DFT results

Compound, Space group, Method, Result
Sc3TeI7, No. 156, "at 0 K, r2SCAN+rVV10", largest clamped electro-optic coefficient 0.92 pm/V; maximum clamped electro-optic figure of merit n³r 11.4 pm/V; clamped n³r/ε in the optimal direction (ε parallel to the applied field) 1.33 pm/V
Cd3ZnS4 (cadmium zinc sulfide), No. 121, r2SCAN+rVV10, "phononic thermal conductivity κ_ph parallel to the crystallographic a axis at 300 K from the BTE at the r2SCAN level 8.29 W/(m K); lattice contribution to the thermal conductivity along b at 300 K (Boltzmann transport, r2SCAN meta-GGA) 8.29 W/(m K); c-axis lattice thermal conductivity at 300 K from the Boltzmann transport equation with r2SCAN 7.72 W/(m K); phonon mean free path at 50% cumulative lattice thermal conductivity at 300 K (BTE, r2SCAN) 133.3 nm; average lattice thermal conductivity κ_L at 300 K without isotope scattering (Boltzmann transport equation, r2SCAN) 8.38 W/(m K); relative weight of four-phonon processes in the scattering of heat-conducting phonons at 300 K (r2SCAN Boltzmann transport) 27.9 %"